Calculated properties

Compound & Case & Functional & Remark & Result \\
\hline
dehydrated amorphous SiO$_{2}$ with strained, exposed Si sites and 1.4 free OH/nm² & C atom (bonded to 3 H and Si; C-Si 1.84 Å) of intact adsorbed SiMe3(OEt), adsorbed at an areal density of 0.69/nm² & HSE06 ΔSCF on r2SCAN+rVV10 geometries & not checked against measurements; one small patch, and a learned potential made the glass; the surface is metastable, as it has a lower form & core-level C 1s binding-energy shift (relative to C bonded to 3 H and Si in gaseous SiMe3(OEt), 1.86 Å from its heavy neighbour) 0.20 eV \\
clean monoclinic HfO$_{2}$(-111) slab & C atom (bonded to 2 O and C, and to O of the surface) of intact adsorbed EtCOOH, adsorbed at an areal density of 0.76/nm² & r2SCAN ΔSCF on r2SCAN+rVV10 geometries & not checked against measurements; at best metastable, as a reacted form is lower; a bond of the surface opens & C 1s CLS vs. C bonded to 2 O and C in gas-phase propionic acid -0.70 eV; initial-state part of the C 1s shift (relative to C bonded to 2 O and C in gaseous EtCOOH) 1.32 eV; final-state (screening) part of the C 1s shift (relative to C bonded to 2 O and C in gaseous EtCOOH) -2.02 eV \\
amorphous Al$_{2}$O$_{3}$ surface with F at an areal density of 7.2 atoms/nm² & C atom (bonded to 3 F and C; one of 2 alike) of intact adsorbed hexafluoroacetylacetone (enol), adsorbed at an areal density of 0.90/nm² & HSE06 ΔSCF on r2SCAN+rVV10 geometries & not checked against measurements; one small patch, and a learned potential made the glass; the surface is metastable, as it has a lower form & core-level C 1s binding-energy shift relative to C bonded to 3 F and C in gaseous Hhfac, a mean over 2 such atoms 0.13 eV \\
clean (110)-oriented GaAs surface & C atom (bonded to 3 H and N; one of 4 alike) of intact adsorbed SiMe2(NMe2)2, adsorbed at an areal density of 0.74/nm² & HSE06 ΔSCF on r2SCAN+rVV10 geometries & not checked against measurements & C 1s binding energy shift relative to C bonded to 3 H and one N in gas-phase SiMe2(NMe2)2 -0.11 eV \\